Calculated properties

Task: estimate the r2SCAN+rVV10 result for a single Pd adatom on suspended single-layer 1H-MoS2 in which one vertical S pair is replaced by O (transition state for permeation through the layer).
Answer: sheet deformation energy 6.84 eV

Task: estimate the r2SCAN+rVV10 result for single Cs atom on suspended graphene with one C vacancy and N substituted at all 3 rim sites (transition state for permeation through the layer).
Answer: sheet deformation energy 9.28 eV